## HfO2 in the polar orthorhombic Pca2_1 structure with Ta replacing 12.5% of the cations and 3.12% of the cation sites left empty for charge compensation, fully relaxed (zero stress), one Hf27Ta4O64 SQS realization, single ferroelectric domain, Voigt axes 1 ∥ long lattice vector and 3 ∥ P counted from fluorite
LDA results
remark: not checked against measurements
elastic constant C44: 88 GPa
elastic constant C55: 98 GPa
elastic constant C66: 138 GPa

## polar orthorhombic (Pca21) ZrO2 with Ba on 6.25% of the cation sites and compensating vacancies on 3.12% of the O sites, (111) film at -2% biaxial strain, one quasi-random Zr30Ba2O62 cell, single domain, axis 1 the long one and 3 along the polarization as counted from fluorite
PBEsol results
remark: not checked against measurements
elastic constant C44: 75 GPa
elastic constant C55: 68 GPa
elastic constant C66: 86 GPa

## polar orthorhombic (Pca21) Hf0.5Zr0.5O2 with Gd on 12.5% of the cation sites, Ce on 6.25% of the cation sites and compensating vacancies on 3.12% of the O sites, stress-free, one quasi-random Hf13Zr13Gd4Ce2O62 cell, single domain, axis 1 the long one and 3 along the polarization as counted from fluorite
r2SCAN results
remark: not checked against measurements; the polar phase is strongly distorted; a more distorted form of the stress-free polar phase is lower
elastic constant C44: 69 GPa
elastic constant C55: 51 GPa
elastic constant C66: 69 GPa

## charge-compensated Al/Sc co-doped polar orthorhombic ZrO2 (Pca2_1) with Al on 3.12% and Sc on 3.12% of cation sites and vacancies on 1.56% of O sites, fully relaxed (zero stress), one Zr30AlScO63 SQS realization, single ferroelectric domain, Voigt axes 1 ∥ long lattice vector and 3 ∥ P counted from fluorite
PBEsol results
remark: not checked against measurements
elastic constant C44: 64 GPa
elastic constant C55: 65 GPa
elastic constant C66: 102 GPa